First-principles data

Task: estimate the a collision-limit estimate on PBE0-D3(BJ) result for the gas-phase reaction YI3 → YI2 + I (remark: not checked against measurements).
Answer: log10 of the upper limit to the high-pressure-limit rate constant (s⁻¹) at 200 °C -23.8, log10 of the upper limit to the high-pressure-limit rate constant (s⁻¹) at 300 °C -16.7 and log10 of the upper limit to the high-pressure-limit rate constant (s⁻¹) at 400 °C -11.7

Task: estimate the scalar-relativistic r2SCAN result for a single gas-phase pair of neutral Ge and W atoms (lowest electronic state identified).
Answer: E(next) − E(lowest) for the electron configurations found at R = 0.9 Å 0.95 eV, E(next) − E(lowest) for the electron configurations found at R = 1 Å 0.12 eV, E(next) − E(lowest) for the electron configurations found at R = 1.1 Å 0.63 eV, E(next) − E(lowest) for the electron configurations found at R = 1.2 Å 0.40 eV, E(next) − E(lowest) for the electron configurations found at R = 1.3 Å 0.06 eV and E(next) − E(lowest) for the electron configurations found at R = 1.8 Å 0.47 eV

Q: What does LC-ωPBE-D3(BJ)/SMD//B3LYP-D4 with no outer waters give for the aqueous half-reaction [MoO3(OH)]⁻ + H2O + H⁺ + e⁻ ⇌ [MoO(OH)4]⁻ (remark: the same calculation in ωB97M-V/SMD missed its lab check; the method's mean absolute error on like measurements is 0.44 V)?
A: The standard redox potential (vs. SHE) is 0.00 V.

Q: What does ωB97M-V//r2SCAN+rVV10 with a CCSD(T) cluster correction give for the reaction SnCl4 → SnCl3* + Cl* on SiO$_{2}$ (amorphous, dried, strained exposed Si, 1.4 free OH/nm²) (surface cell area 1.45 nm²) (remark: r2SCAN+rVV10 missed its lab check on barriers; an unconfirmed saddle; one patch of a glass that a learned potential made; the slab has a lower form)?
A: The ΔE‡ relative to the separated reactants is -0.14 eV.

Q: What does r2SCAN-D4/SMD//B3LYP-D4 give for the aqueous cleavage of the Hf-O bond of Hf(OH)3-OZr(OH)3 (a cluster model of doped or mixed HfO2) by H3PO4 (3 additional explicit H₂O, etchant at 1 mol L⁻¹, path starting with binding of the new group at the metal center) (remark: this method missed its lab check; in ωB97M-V/SMD it lies below a neighboring minimum, so is no barrier from that side; includes the metal's uptake of water; the metal may hold too few waters; forms with a further bridge, which can be much lower, were left out)?
A: The G$_{rel}$ of the 4th TS (2 hydrogen transfers, 25 °C, zero at separated reactants) is -104.3 kJ/mol and the Gibbs free energy of the fifth transition state (Hf–O bond cleavage) relative to the separated reactants at 25 °C is -83.9 kJ/mol.

Q: What does ωB97M-V//ωB97X-D3(BJ) give for the unimolecular decomposition TiClBr⁻ → Cl + TiBr⁻ in vacuum (remark: not checked against measurements; a ground state's spin is unsure; the ion may have a lower form)?
A: The dissociation energy at 0 K is 5.11 eV.

Task: estimate the PBEsol + Landauer transport result for O at the Σ27 (115)[1-10] symmetric tilt grain boundary in fcc Cu (solute in interstitial positions, 3.01 per nm² of boundary area) (remark: the same calculation in r2SCAN missed its lab check on pure metals' clean boundaries; may depend on the cell's size; may not be converged).
Answer: additional specific resistance due to the solute 0.236 fΩ m², area-normalized resistance 0.357 fΩ m², mean reflection coefficient for electrons 28.8 % and Landauer conductance per unit cross-sectional area 0.8062 ×10¹⁵ S/m²

Q: What does PBE0-D3(BJ)/SMD//B3LYP-D4 give for the cleavage of the In–O bond by H$_{2}$O$_{2}$ (O–O bond retained) in water for the In(OH)$_{2}$(H$_{2}$O)-OIn(OH)$_{2}$(H$_{2}$O) cluster model of In$_{2}$O$_{3}$ (3 additional explicit H₂O, etchant at 1 mol L⁻¹, path starting with binding of the new group at the metal center) (remark: this method missed its lab check; includes the metal's uptake of water; the metal may hold too few waters; forms with a further bridge, which can be much lower, were left out)?
A: The Gibbs energy ΔG of the post-reactive complex relative to the reactants at infinite separation (25 °C) is -10.4 kJ/mol.